Calculated properties

Within DFT (r2SCAN), Mg solute at the Σ3 (112)[1-10] STGB in fcc Cu (solute replacing Cu at the GB plane, 0.63 nm² of boundary per solute atom) (remark: this method missed its lab check) is found to have a segregation energy relative to a substitutional site in bulk Cu (negative = favorable segregation) of -0.11 eV.